First-principles data

Ba2GePd2 [Fdd2] by r2SCAN → calculated band-gap energy 0.00 eV
CdZn31O16Se16 [C2] by r2SCANh → calculated band-gap energy 1.75 eV
Ba4O9Ta2 [P321] by HSE06 → calculated band-gap energy 5.70 eV
Zr3N4 [Cmcm] by HSE06 → calculated band-gap energy 0.70 eV; vs measured: Zr3N4 (phase not stated): band gap = 2.2 eV (approximate value)